DFT results

crystal	case	functional	remark	ΔEr for forming the adsorbed products from the non-interacting reactants [eV]
clean (0001) surface of ruthenium	reaction Ru(tmm)(CO)3 → C7H5O3Ru* + H* (by C-H scission; Ru(tmm)(CO)3 = tricarbonyl(trimethylenemethane)ruthenium) at a full inhibitor layer of methanesulfonic acid (bound by MeSO3H → CH3SO3* + ½ H2; 5.7 per nm²), simulation cell cross-section 1.57 nm²	optB88-vdW//r²SCAN+rVV10	not checked against measurements; includes a rearrangement of the surface; the inhibitors move aside, over an unknown barrier	1.93
clean (110) surface of molybdenum	reaction Ru(tmm)(CO)3 → Ru(tmm)(CO)2* + CO* (Ru(tmm)(CO)3 = tricarbonyl(trimethylenemethane)ruthenium) at a full inhibitor layer of trimethoxy(propyl)silane (bound by Si(nPr)(OMe)3 → SiC5H13O2* + CH2O* + ½ H2; 2.0 per nm²), simulation cell cross-section 1.54 nm²	rev-vdW-DF2//r²SCAN+rVV10	not checked against measurements; the inhibitors move aside, over an unknown barrier	-0.53